Within r2SCAN and r2SCAN+rVV10, C2H4AgN5O5 (space group Cc, #9) is found to have an electronic permittivity of 2.88, an ionic permittivity of 2.68, a refractive index of 1.70, a birefringence of 0.163, a reflectance below the gap of 0.067 and an electronic polarisability of 15.1 Å³ per formula unit.

Gd2Mo2O7 (space group I41/a, #88) was studied in r2SCAN+U, where its compliances at 0 K (S11 + S12) equals 2.97 1/TPa, its compliances at 0 K (S13) equals -1.25 1/TPa and its compliances at 0 K (S33) equals 4.30 1/TPa.

ZrAu3 (space group Pmmn) was studied in r²SCAN, where its rms displacement at 298 K (Zr, a) equals 0.075 Å, its rms displacement at 298 K (Zr, b) equals 0.081 Å, its rms displacement at 298 K (Zr, c) equals 0.081 Å, its rms displacement at 298 K (Au, a) equals 0.082 Å, its rms displacement at 298 K (Au, b) equals 0.096 Å and its rms displacement at 298 K (Au, c) equals 0.080 Å.

Within r²SCAN, β-NaFeO2-type LiGaS2 (T/K = 300) is found to have a frequency below which heat is carried (50%) of 54 cm-1 and a frequency below which heat is carried (90%) of 116 cm-1.